r2SCAN run on La4Zn3Cu (Pmm2) finished: average volume per atom = 26.3 A^3/atom